Simulation summary

compound	case	method	remark	result
Ga–Sb bond scission in GaCl2(H2O)-SbH2, a molecular model of GaSb, via acidic hydrolysis with H3O⁺ in water	3 further explicit waters, etchant at 1 mol/L, hydrolysis	ωB97M-V/SMD//B3LYP-D4	this method missed its lab check; the vibrations don't confirm a saddle; includes the metal's uptake of water; the metal may hold too few waters	electronic energy of the second transition state relative to the separated reactants (Ga-Sb breaks) -10.7 kJ/mol
aqueous cleavage of the Al-N bond of Al(OH)2(H2O)-NHAl(OH)2(H2O) (a cluster model of AlN) by oxalic acid	3 further explicit waters, etchant at 1 mol/L, a path on which the metal first binds the new group	ωB97M-V/SMD//B3LYP-D4	this method missed its lab check; no saddle was found, so a constrained structure stands in for it; includes the metal's uptake of water; the metal may hold too few waters; forms with a further bridge, which can be much lower, were left out	electronic energy of the second transition state relative to the separated reactants (Al-O forms) -119.9 kJ/mol